[transition-state theory on rev-vdW-DF2//r²SCAN+rVV10 (no better than guessing on published processes)] clean Ru(0001) vs. amorphous HfO2 with 6.7 OH/nm², initial uptake of (cyclopentadienyl)tris(dimethylamido)hafnium with no inhibitor, P_prec = 10 Pa (remark: this method missed its lab check on sticking probabilities; first steps on ideal surfaces, not a film's selectivity; one patch of a glass that a learned potential made; this approach missed its lab check on selectivity; uptake on Ru(0001) may be too high): log10 of the uptake rate on Ru(0001) over that on HfO2 (150 °C) = 0.0, log10 of the uptake rate on Ru(0001) over that on HfO2 (250 °C) = 0.0, log10 of the uptake rate on Ru(0001) over that on HfO2 (350 °C) = 0.3